Calculated properties

## Pt2Ge [P31m], Pt-site Pb (Pb_Pt) (11-fold site), sublattice concentration 1/18
optB88-vdW results
density of states within about 0.4 eV of the Fermi level: 0.241 states/eV per atom

## Zn2Pd5La2 [P4/mmm], neutral Zn vacancy (V_Zn), 36-atom supercell
HSEsol results
density of states within about 0.4 eV of the Fermi level: 0.365 states/eV per atom

## Al4Pd4Ca3 [I-42m], neutral Al on the Pd site (Al_Pd), 33-atom supercell
r2SCAN results
density of states within about 0.4 eV of the Fermi level: 0.413 states/eV per atom

## NiAs-type AlAs [P63/mmc], Al-site Sn (Sn_Al), sublattice concentration 1/18
PBEsol results
density of states within about 0.4 eV of the Fermi level: 0.221 states/eV per atom

## In4AgSbSe8 [R3m], neutral Sb on the In site (Sb_In) (4-fold site), 28-atom supercell
r2SCAN results
density of states within about 0.4 eV of the Fermi level: 0.042 states/eV per atom

## InCu4Dy [F-43m], In-site Ag (Ag_In), sublattice concentration 1/4
PBEsol results
remark: doubtful: the run may have ended in a false, metastable or unconverged electronic or spin state
density of states within about 0.4 eV of the Fermi level: 1.231 states/eV per atom
spin polarisation near the Fermi level: -69.70 %
net spin moment of the cell: 19.28 μB
largest spin moment on one atom: 4.749 μB

## Al2CuPt3 [P4/mmm], Cu-site Zn (Zn_Cu), sublattice concentration 1/4
HSE06 results
density of states within about 0.4 eV of the Fermi level: 0.237 states/eV per atom

## HfNi2Si2 [P4/nmm], Zr substituting for Hf, 1 in 8
MS-PBEl results
density of states within about 0.4 eV of the Fermi level: 0.446 states/eV per atom

## rocksalt ZrC [Fm-3m], Zr-site Nb (Nb_Zr), sublattice concentration 1/16
PBEsol results
density of states within about 0.4 eV of the Fermi level: 0.175 states/eV per atom

## GaMnPtBa [Cm]
PBEsol results
density of states within about 0.4 eV of the Fermi level: 0.684 states/eV per atom
spin polarisation near the Fermi level: -29.27 %
largest spin moment on one atom: 3.347 μB

## BiTi3 [I4/mcm]
PBEsol results
density of states within about 0.4 eV of the Fermi level: 1.063 states/eV per atom
shear modulus (Hill average): 48.90 GPa
Young's modulus (Hill average): 127.0 GPa
elastic constant C11: 200.7 GPa
elastic constant C12: 73.91 GPa
elastic constant C13: 52.08 GPa

## Ni6CoGe4 [P3m1], neutral Ge vacancy (V_Ge) (next to 10 Ni), 33-atom supercell
r2SCAN+rVV10 results
density of states within about 0.4 eV of the Fermi level: 0.702 states/eV per atom

## β-Nb2C
r2SCAN results
density of states within about 0.4 eV of the Fermi level: 0.451 states/eV per atom

## Rh2La2MgLiSi4 [C222]
rev-vdW-DF2 results
density of states within about 0.4 eV of the Fermi level: 0.621 states/eV per atom

## Al7AgLa2 [P-4m2], Al-site Zn (Zn_Al) (site 2 of 5), sublattice concentration 1/28
r2SCAN results
density of states within about 0.4 eV of the Fermi level: 0.297 states/eV per atom

## Rh5VSc2B2 [P4/mbm], neutral Rh on the vanadium site (Rh_V), 40-atom supercell
r2SCAN results
density of states within about 0.4 eV of the Fermi level: 0.500 states/eV per atom
spin polarisation near the Fermi level: 19.06 %
net spin moment of the cell: 3.919 μB
largest spin moment on one atom: 1.489 μB

## NbTaHfN3 [P3m1], neutral Hf vacancy (V_Hf) (site 1 of 2), 48-atom supercell
HISS results
density of states within about 0.4 eV of the Fermi level: 0.167 states/eV per atom

## Mo3S3Br [R-3]
HSE06 results
density of states within about 0.4 eV of the Fermi level: 0.427 states/eV per atom

## alpha-W, substitutional La atom (La_W), doped with 6.25% lanthanum
HSE03 results
density of states within about 0.4 eV of the Fermi level: 0.435 states/eV per atom

## ScNi5Ga7 [Imm2]
HSE06 results
remark: doubtful: the average over energy may be far from the value at the Fermi level itself, and can even change the other way
density of states within about 0.4 eV of the Fermi level: 0.332 states/eV per atom

## Zr2AlFe7Au2 [Cmm2], close pair
r2SCAN results
density of states within about 0.4 eV of the Fermi level: 0.656 states/eV per atom
spin polarisation near the Fermi level: -32.29 %
net spin moment of the cell: 31.87 μB
largest spin moment on one atom: 2.725 μB
interaction energy of the pair (negative for attraction): -0.081 eV

## Pt3Ge [I4/mcm]
HSE12s results
density of states within about 0.4 eV of the Fermi level: 0.241 states/eV per atom

## Mo2TiSi2C5 [R3m], neutral Si vacancy (V_Si) (site 1 of 2), 40-atom supercell
GAM results
density of states within about 0.4 eV of the Fermi level: 0.410 states/eV per atom

## Nb4FeP [P4/mcc]
HSE06 results
density of states within about 0.4 eV of the Fermi level: 0.635 states/eV per atom

## Cu3Ir4O12 [Im-3]
HSE12s results
density of states within about 0.4 eV of the Fermi level: 0.388 states/eV per atom

## PdCo [P3m1], Co-site Ir (Ir_Co) (site 3 of 3), doped with 16.7% iridium
PBEsol+SOC results
density of states within about 0.4 eV of the Fermi level: 1.182 states/eV per atom
net spin moment of the cell: 11.4 μB
largest spin moment on one atom: 1.977 μB
largest orbital moment on one atom, in size: 0.116 μB

## Al4TaHf [F-43m]
rSCAN results
density of states within about 0.4 eV of the Fermi level: 0.429 states/eV per atom

## EuCoRuSi2 [I-4m2]
PBEsol results
density of states within about 0.4 eV of the Fermi level: 1.595 states/eV per atom
spin polarisation near the Fermi level: 69.82 %
shear modulus (Hill average): 83.05 GPa
Young's modulus (Hill average): 205.1 GPa
largest spin moment on one atom: 6.622 μB
energy of mixing from EuRu2Si2 and EuCo2Si2 in the I4/mmm structure: 2.416 meV/atom

## In2PtHf6 [P-62m], neutral Pt on the In site (Pt_In), 27-atom supercell
r2SCAN+D3(BJ) results
density of states within about 0.4 eV of the Fermi level: 0.828 states/eV per atom

## RuVTa6 [I4/mmm]
r2SCAN results
density of states within about 0.4 eV of the Fermi level: 0.944 states/eV per atom

## La4BiAs2Se [P2/m]
optB88-vdW results
density of states within about 0.4 eV of the Fermi level: 0.300 states/eV per atom

## WV2TiSi8 [P2], neutral Si vacancy (Vac_Si) (site 1 of 8), 36-atom supercell
SOGGA results
density of states within about 0.4 eV of the Fermi level: 0.436 states/eV per atom